r2SCAN ΔSCF on HSE06 geometries gives a Si atom (bonded to 4 O at 1.61 to 1.64 Å; 5.5 Å into the amorphous SiO2 from the interface) in a stack of SiO2 on Si(111) (model 2) (remark: atoms' shifts narrowly missed their lab check; one small model of the interface; the frozen core made Si's shifts 12% too large in test molecules; includes this model's interface dipole) a ΔEB(Si 2p) referenced to the average line position inside the silicon of 4.29 eV.